Simulation summary

Q: What does PBE give for the tetragonal Mg1 O6 Ta2 (001) surface (space group P42/mnm) (4.6 Å thick) (remark: doubtful: it includes the strain energy of another functional's geometry)?
A: The surface energy is 2.5 J/m2.

Task: estimate the PBEsol result for the beta-SbO2 (110) surface (space group C2/c) (10.1 Å thick).
Answer: surface energy 1.3 J/m2

Task: estimate the MACE-MPA-0+D3(BJ) (machine-learned potential) result for the (11-20) surface of InScO3 (space group P3m1) (8.4 Å film).
Answer: surface energy 1.5 J/m2

Task: estimate the WC result for the (11-20) surface of GaBP2 (space group P3m1) (7.1 Å film) (remark: doubtful: it includes the strain energy of another functional's geometry).
Answer: surface energy 0.7 J/m2

Q: What does PBEsol give for the trigonal ordered Cd0.5Hg0.5Te (11-20) surface (space group P3m1) (6.9 Å thick)?
A: The surface energy is 0.2 J/m2.

Q: What does PET-MAD-S 1.6 (machine-learned potential) give for the cubic BAs (110) surface (5.1 Å thick)?
A: The surface energy is 1.6 J/m2.

When In (I4/mmm) is measured, the mean surface energy is 0.63 J/m² (generally measured just below melting point).
Task: estimate the vdW-DF-cx result for the body-centered tetragonal In (001) surface (15.7 Å thick) (remark: doubtful: it includes the strain energy of another functional's geometry).
Answer: surface energy 0.6 J/m2

Q: What does PBEsol give for the tetragonal Cu1 O1 (101) surface (space group P42/mmc) (7.7 Å thick)?
A: The surface energy is 1.0 J/m2.

Q: What does r2SCAN give for the B2 AlNi (110) surface (space group Pm-3m) (22.5 Å thick) (remark: doubtful: it includes the strain energy of another functional's geometry)?
A: The surface energy is 1.8 J/m2.

Q: What does PBEsol give for the orthorhombic Au1 Cu1 Sb1 (010) surface (space group Pmm2) (6.3 Å thick)?
A: The surface energy is 0.8 J/m2.

Task: estimate the PET-MAD-S 1.6 (machine-learned potential) result for the (11-20) surface of InGaTe2 (space group R-3m) (4.2 Å film).
Answer: surface energy 0.1 J/m2

Q: What does PW91 give for the FeB-type HfSi (001) surface (space group Pnma) (10.4 Å thick) (remark: doubtful: it includes the strain energy of another functional's geometry)?
A: The surface energy is 2.3 J/m2.

Q: What does PBEsol give for the rhombohedral ordered GaAs0.4Sb0.6 (11-20) surface (space group R3m) (8.5 Å thick) (remark: doubtful: it includes the strain energy of another functional's geometry)?
A: The surface energy is 0.6 J/m2.

Experiment gives InAs (F-43m) a surface energy of 0.43 J/m² (single crystal, (110) face, indentation).
Task: estimate the LDA (VWN) result for the rock-salt InAs (001) surface (space group Fm-3m) (17.3 Å thick) (remark: doubtful: it includes the strain energy of another functional's geometry).
Answer: surface energy 0.5 J/m2

Q: What does PBEsol give for the pyrite-type RuO2 (110) surface (3.4 Å thick)?
A: The surface energy is 1.6 J/m2.

Q: What does PBEsol give for the tetragonal Ir1 O2 (100) surface (space group P42/mnm) (11.2 Å thick)?
A: The surface energy is 2.3 J/m2.

Q: What does MACE-MPA-0 (machine-learned potential) give for the rutile HfO2 (100) surface (space group P42/mnm) (12.1 Å thick)?
A: The surface energy is 1.1 J/m2.

Q: What does optB88-vdW give for the tetragonal Bi1 Na1 (110) surface (space group P4/mmm) (12.2 Å thick)?
A: The surface energy is 0.4 J/m2.

Q: What does BLYP give for the O3-type NaCrS2 (11-20) surface (3.5 Å thick) (remark: doubtful: it includes the strain energy of another functional's geometry)?
A: The surface energy is 0.4 J/m2.

Task: estimate the PET-OMat-S (machine-learned potential) result for the tetragonal rutile VO2 (100) surface (11.3 Å thick).
Answer: surface energy 1.0 J/m2

Q: What does PBEsol give for the orthorhombic C1 Ge2 Si2 Sn1 (010) surface (space group Imm2) (5.8 Å thick)?
A: The surface energy is 1.0 J/m2.

Q: What does PBEsol give for the 2H-LiNbS2 (11-20) surface (5.0 Å thick)?
A: The surface energy is 1.6 J/m2.

Q: What does r2SCAN give for the orthorhombic Ge2 Ni1 Pd1 (100) surface (space group Pmn21) (5.3 Å thick) (remark: doubtful: it includes the strain energy of another functional's geometry)?
A: The surface energy is 1.2 J/m2.

Task: estimate the PBEsol result for the trigonal C1 Hf2 N3 Zr2 (11-20) surface (space group P-3m1) (4.7 Å thick).
Answer: surface energy 3.0 J/m2